Calculated properties

- Ta2AlC MAX phase [P63/mmc], ε_biax = -1.2% in the (10-10) plane: r²SCAN+SOC density of electronic states g(E) within roughly 0.2 eV on either side of the Fermi level 0.324 states/eV per atom, energy relative to the unstrained structure 5.055 meV/atom, average in-plane stress (σxx + σyy)/2 (tensile > 0) -4.855 GPa
- CdSnGeZnSe4 [Pm]: DD-r²SCANH computed minimum direct energy gap 1.587 eV
- K2TeBr4I2 [I4/m], ε_biax = +1.5% in the (001) plane: TPSSh computed minimum direct energy gap 2.741 eV
- InScAl3N5 [R3m], [0001] axis strained uniaxially by -1.2%: PBEsol minimum optical phonon frequency ω_min at the Γ point (imaginary modes negative) 66.90 cm⁻¹, mean high-frequency relative permittivity 5.759, direction-averaged n(0) 2.400, extraordinary minus ordinary refractive index -0.047